Task: estimate the PBEsol on HSE06 bands + spin-orbit coupling result for half-Heusler TiPtGe (F-43m) (+3% equibiaxial strain in (110)).
Answer: isotropically averaged hole mobility (T = 300 K) 124.1 cm² V⁻¹ s⁻¹, ⟨μh⟩ in the strained plane (300 K) 79.78 cm² V⁻¹ s⁻¹ and hole mobility perpendicular to the strained plane at room temperature 212.8 cm² V⁻¹ s⁻¹